OH-containing amorphous SiO2 (OH/Si molar ratio 1/6, cell composition Si36O75H6), reaction Si-OH + CH3OH → Si-OCH3 + H2O of one molecule with one Si-OH bond, at one 1.61 Å bond selected for a low transition-state energy, attacked Si coordinated by 4 O, leaving O by 1 H and 1 Si, Si–O–H angle 121° by r2SCAN+rVV10 (remark: the glass is a bond-switching model; the highest of 2 saddles; includes a lasting rearrangement of the glass) => zero-point correction to the transition-state energy (relative to the free gas and the empty glass) -0.03 eV
otherwise H-passivated C(111) diamond surface, reaction NH3(g) → NH2* + H* (dissociative adsorption) at two neighbouring top atoms (bare C and bare C), 0.88 nm² surface cell by r2SCAN+rVV10 (remark: a structure isn't fully relaxed; its electronic state is in doubt) => zero-point correction to the transition-state energy (relative to the separated reactants) -0.10 eV, zero-point correction to the adsorption energy before reaction 0.04 eV, zero-point correction to the reaction energy (from the separated reactants to the product) 0.21 eV
SnF4(001), ligand transfer F* + Ga(CH3)3 → CH3* + GaF(CH3)2, which hands CH3 to a top Sn atom (originally bonded to 6 F), 1.65 nm² cell by r2SCAN+rVV10 => zero-point correction to the transition-state energy (relative to the separated reactants) 0.08 eV, zero-point correction to the reaction energy (from the separated reactants to the separated products) 0.04 eV
non-crystalline Si2N2O, reaction Si-O + H2S → Si-SH + H-O of one molecule with one Si-O bond, for one representative 1.64 Å Si–O bond, attacked Si coordinated by 1 O and 3 N, leaving O by 2 Si, Si–O–Si angle 114° by r2SCAN+rVV10 (remark: a learned potential made the glass; the highest of 2 saddles; the attacked bond doesn't fully break) => zero-point correction to the transition-state energy (relative to the free gas and the empty glass) 0.07 eV
BPSG oxide with atomic ratios B/Si = 3/14 and P/Si = 2/14 (simulation cell Si28B6P4O75), reaction P-O + HBr → P-Br + H-O of one molecule with one P-O bond, at a representative 1.58 Å P–O bond, with the attacked P coordinated by 4 O, and the leaving O by 1 B and 1 P at 140° to that bond by r2SCAN+rVV10 (remark: the glass is a bond-switching model; the highest of 2 saddles) => zero-point correction to the transition-state energy (relative to the free gas and the empty glass) 0.02 eV
non-crystalline Ga2O3, reaction Ga-O + HF → Ga-F + H-O of one molecule with one Ga-O bond, one representative bond, d(Ga–O) = 1.84 Å, forming ∠Ga–O–Ga = 99° and 129°, attacked Ga bound to 5 O, leaving O to 3 Ga by r2SCAN+rVV10 (remark: a learned potential made the glass; other bonds change too; the attacked bond doesn't fully break) => zero-point correction to the transition-state energy (relative to the free gas and the empty glass) 0.05 eV, zero-point correction to the reaction energy (from the free gas and the empty glass) 0.11 eV